Compound	Symmetry	Method	Result	expt.
otavite (cadmium(II) carbonate)	-	optB88-vdW	length of lattice vector a 4.988 Å; c 16.240 Å	a = 4.92, c = 16.298 Å (calcite type (otavite), 299 K, X-ray diffraction)
boron antimonide (BSb)	F-43m	revPBE	length of lattice vector a 5.300 Å	-